| Formula | Space group | Theory | Elastic-constant Debye temperature TD [K] |
|---|---|---|---|
| CsLiCdTe2 | I-4m2 | DFT-PBEsol | 160.5 |
| Ga2Al2N3As | Cmm2 | DFT-PBEsol | 547.0 |
| Ga1 In1 N4 Sc2 | R-3m | DFT-PBEsol | 597.9 |
| Al1 Ba1 Ga1 Se4 | P4/nbm | DFT-PBEsol | 206.3 |
| Ba2 O7 Sb2 | C2/m | DFT-PBEsol | 213.4 |
| Mg2 Y1 | P6/mmm | DFT-HSE06 | 337.4 |
| Ni2 W1 | P6/mmm | HISS | 394.2 |
| Pt1 Ru1 Y2 Zn1 | Imm2 | DFT-PBEsol | 256.9 |
| Cd1 Mg4 Se4 Te1 | Imm2 | DFT-PBEsol | 211.4 |
| In3 Mg2 Ru1 | R-3m | DFT-PBEsol | 286.1 |
| HfTi2AlC4 | Pmmm | DFT-PBEsol | 662.2 |
| Al2 As4 Ba2 Ca1 | C2/m | DFT-PBEsol | 268.4 |
| Nb1 Pt3 | P4/mmm | DFT-PBEsol | 319.8 |
| Pd2CuIn | P4/mmm | DFT-PBEsol | 332.8 |
| Al5 As1 Ga1 P5 | Cm | GFN1-xTB (tight binding) | 429.8 |
| B2 Ba1 O7 Sb2 | R32 | DFT-r2SCAN | 367.5 |
| Sr2WCO6 | P-1 | DFT-HSE06 | 392.6 |
| Ga3 Ge4 In1 O14 | R-3m | MACE-MPA-0 (machine-learned potential) | 438.1 |
| Ga1 N2 Y1 | P-4m2 | DFT (LDA) | 336.0 |
| Ba1 Be1 Si1 | Pnma | DFT (LDA) | 252.8 |
| Pb3HfTi2O9 | P4mm | DFT-PBEsol | 278.4 |
| Ba1 Cd1 Pt2 | R-3m | DFT-HSE06 | 176.9 |
| Ge1 O6 Pb1 Sc2 | R3 | DFT-PBEsol | 446.7 |
| Al2 As1 In1 P2 | Imm2 | PET-OMAD-S (machine-learned potential) | 359.6 |